First-principles data

compound & symmetry & method & result \\
\hline
Na2Mg(H2P2O7)2·4H2O & #11 & r2SCAN+rVV10 & electrons per atom (filled shells, H 1s) 0.4; band centre from the valence band top (filled shells, H 1s) -6.47 eV; electrons per atom (filled shells, P 3p) 1.1; band centre from the valence band top (filled shells, P 3p) -5.24 eV; electrons per atom (filled shells, O 2p) 5.0; band centre from the valence band top (filled shells, O 2p) -2.83 eV \\
Li3Y2NpTe6 & C2/m & r2SCAN+rVV10 & hole mass (at 8° from the normal to the bc plane) 0.38 m_e; hole mass (along b) 1.2 m_e; hole mass (at 8° from c) 1.5 m_e \\
LaHfIn6 & #123 & DFT (r2SCAN) & mean Bader basin volume (La) 23.2 Å³; mean Bader basin volume (Hf) 19.1 Å³; mean Bader basin volume (In) 25.7 Å³ \\
Na2IrH5 & #62 & DFT (r2SCAN) & mean Bader charge (Na) 0.86 e; mean Bader charge (Ir) 0.09 e; mean Bader charge (H) -0.36 e \\
Ce2Al3Ge4 & #64 & DFT (r2SCAN) & volume 20.2 Å³/atom \\
Fr2NiCl5 & #123 & r2SCAN+U+rVV10 & volume 32.7 Å³/atom \\
Tl3SmSb2Se6 & C2/m & r2SCAN+rVV10 & electron mass (at 7° from [10−1]) 0.12 m_e; electron mass (along b) 0.31 m_e; electron mass (at 13° from [101]) 0.34 m_e \\
SrY2Al9 & #166 & DFT (r2SCAN) & elastic constant (C11) 136 GPa; elastic constant (C12) 38.4 GPa; elastic constant (C13) 42.7 GPa; elastic constant (C33) 152 GPa; elastic constant (C44) 33.2 GPa; elastic constant (C14) -10.3 GPa \\